Calculated properties

1. bixbyite In2O3 [Ia-3], Zn on In's site next to a vacancy of In, charge -1, spin 1/2, on the In site with 6 O at a mean 2.18 Å and the In site with 6 O at a mean 2.19 Å, about C1 symmetry, nucleus: In with 6 O at 2.14 to 2.35 Å, 3.21 Å from the atom with the most spin: PBEsol on HSE06 geometries quadrupolar coupling constant CQ of ¹¹⁵In 165 MHz, Voronoi spin population of the atom -0.002 electrons